First-principles data

r2SCAN gives PtSiP in #4 a hole mass (along b) of 0.21 m_e, a hole mass (along [10−1]) of 0.29 m_e and a hole mass (at 3° from [101]) of 1.1 m_e. r2SCAN predicts that NaNpTiO₅ in #15 has a hole mass (at 13° from the normal to the bc plane) of 6.6 m_e, a hole mass (at 13° from c) of 12 m_e and a hole mass (along b) of 20 m_e. r2SCAN gives Na6BrCl5 in C2/m a hole mass (at 19° from the normal to the bc plane) of 2.6 m_e, a hole mass (at 19° from c) of 5.4 m_e and a hole mass (along b) of 7.0 m_e. r²SCAN+rVV10 gives ZrHTeI in #160 a hole mass (in the ab plane) of 0.53 m_e and a hole mass (along c) of 1.4 m_e.